DFT results

According to MACE-MPA-0 (machine-learned potential), a (100)-oriented tetragonal calcium tungstate surface [I4_1/amd] (d_slab = 3.7 Å) has a surface energy of 0.41 J/m². According to LDA, a (010)-oriented monoclinic silver tin selenide Ag5SnSe6 surface [C2/m] (d_slab = 11.6 Å) (remark: doubtful: it includes the strain energy of another functional's geometry) has a surface energy of 0.64 J/m². According to HSE12s, a (010)-oriented orthorhombic V-Mo compound VMo3 surface [Immm] (d_slab = 4.4 Å) (remark: doubtful: it includes the strain energy of another functional's geometry) has a surface energy of 3.26 J/m². According to r²SCAN+rVV10, a (101)-oriented tetragonal Fe-Au-Zn compound FeAuZn surface [P4/nmm] (d_slab = 11.3 Å) (remark: doubtful: it includes the strain energy of another functional's geometry) has a surface energy of 1.69 J/m². At the r²SCAN level, a (100)-oriented tetragonal strontium palladium zinc germanide SrPdZnGe2 surface [I-4m2] (d_slab = 6.4 Å) shows a surface energy of 1.03 J/m². According to PBEsol, the (010) surface of Sc4CN [C2/m] (8.1 Å film) has a surface energy of 1.95 J/m². According to HSE06, a (101)-oriented tetragonal Ba-Sr-Mg compound Ba5Sr4Mg surface [P4/mmm] (d_slab = 8.6 Å) (remark: doubtful: it includes the strain energy of another functional's geometry) has a surface energy of 0.39 J/m². According to SevenNet-0 (machine-learned potential), a (11-20)-oriented hexagonal Mg-Yb-Ga compound MgYbGa4 surface [P-6m2] (d_slab = 10.9 Å) has a surface energy of 0.69 J/m². At the optB88-vdW level, a (11-20)-oriented rhombohedral TiNb3CN3 surface [R3m] (d_slab = 7.7 Å) (remark: doubtful: it includes the strain energy of another functional's geometry) shows a surface energy of 2.75 J/m². At the PBEsol level, a (11-20)-oriented rhombohedral Fe-Co-Ni compound Fe2CoNi4 surface [R3m] (d_slab = 3.7 Å) shows a surface energy of 2.69 J/m². According to PBEsol, a (101)-oriented tetragonal manganese boride Mn3B2 surface [P4/mbm] (d_slab = 7.7 Å) has a surface energy of 3.51 J/m². At the PBEsol level, a (11-20)-oriented surface of rhombohedral rubidium hexafluororuthenate(V) [R-3m] (d_slab = 3.9 Å) shows a surface energy of 0.08 J/m². At the r²SCAN level, the (010) surface of CdZn3S4 [Cm] (5.8 Å film) shows a surface energy of 0.48 J/m². According to PET-OMAD-S (machine-learned potential), a (100)-oriented monoclinic niobium telluride Nb2Te3 surface [C2/m] (d_slab = 18.6 Å) has a surface energy of 0.15 J/m². At the HSE06 level, a (001)-oriented monoclinic Mg-Rh-Au compound Mg8Rh2Au surface [C2/m] (d_slab = 12.4 Å) (remark: doubtful: it includes the strain energy of another functional's geometry) shows a surface energy of 1.10 J/m². At the HSE06 level, the (11-20) surface of Hf3C2 [R-3m] (6.5 Å film) (remark: doubtful: it includes the strain energy of another functional's geometry) shows a surface energy of 2.99 J/m². According to r²SCAN+D3(BJ)-ATM, a (10-11)-oriented rhombohedral silver tin selenide Ag4Sn2Se5 surface [R-3m] (d_slab = 3.6 Å) has a surface energy of 0.38 J/m². According to LDA, a (001)-oriented orthorhombic lead cadmium sulfide Pb2CdS3 surface [Immm] (d_slab = 6.1 Å) (remark: doubtful: it includes the strain energy of another functional's geometry) has a surface energy of 0.70 J/m². At the HSE06 level, the (11-20) surface of CuBiS2 [R-3m] (6.3 Å film) shows a surface energy of 0.40 J/m². At the r²SCAN level, a (010)-oriented orthorhombic Rh-Co compound Rh3Co7 surface [Amm2] (d_slab = 12.8 Å) shows a surface energy of 2.29 J/m². At the SevenNet-0+D3(BJ) (machine-learned potential) level, a (10-11)-oriented δ-Y4Zr3O12 surface (d_slab = 9.6 Å) shows a surface energy of 1.55 J/m². At the r²SCAN+SOC level, a (11-20)-oriented trigonal yttrium bismuth sulfide Y3Bi2S surface [P-3m1] (d_slab = 8.4 Å) (remark: doubtful: it includes the strain energy of another functional's geometry) shows a surface energy of 0.90 J/m². According to OFR2, a (110)-oriented cubic ordered Rb0.5K0.5Cl surface [Fm-3m] (d_slab = 8.1 Å) (remark: doubtful: it includes the strain energy of another functional's geometry) has a surface energy of 0.24 J/m². At the PBEsol level, a (110)-oriented cubic Y-Pd-Ni-In compound YPdNiIn surface [F-43m] (d_slab = 7.0 Å) shows a surface energy of 1.21 J/m². At the vdW-DF2 level, a (001)-oriented orthorhombic Zr6NO2 surface [Pnnm] (d_slab = 4.9 Å) (remark: doubtful: it includes the strain energy of another functional's geometry) shows a surface energy of 1.48 J/m². At the PBEsol level, a (10-11)-oriented rhombohedral manganese antimonide Mn3Sb2 surface [R-3m] (d_slab = 4.5 Å) (remark: doubtful) shows a surface energy of 0.92 J/m². According to HSE03, a (100)-oriented tetragonal cesium magnesium iodide Cs2MgI4 surface [I4/mmm] (d_slab = 11.6 Å) (remark: doubtful: it includes the strain energy of another functional's geometry) has a surface energy of 0.09 J/m². According to PET-OMAD-S (machine-learned potential), a (100)-oriented monoclinic PtSbAs surface [P2_1/c] (d_slab = 12.5 Å) has a surface energy of 0.86 J/m². According to optPBE-vdW, a (001)-oriented monoclinic scandium iron telluride Sc4FeTe surface [C2/c] (d_slab = 7.6 Å) (remark: doubtful: it includes the strain energy of another functional's geometry) has a surface energy of 1.23 J/m². According to r²SCAN, the (100) surface of BaGa2Si2 [Cmcm] (4.3 Å film) has a surface energy of 0.79 J/m². According to PET-OMAD-S (machine-learned potential), a (010)-oriented monoclinic Sr2ScSbO6 surface [P2_1/c] (d_slab = 11.4 Å) has a surface energy of 1.33 J/m². At the PET-MAD-S 1.6 (machine-learned potential) level, a (100)-oriented tetragonal Cd2SnGeP4 surface [I-4] (d_slab = 5.8 Å) shows a surface energy of 0.70 J/m².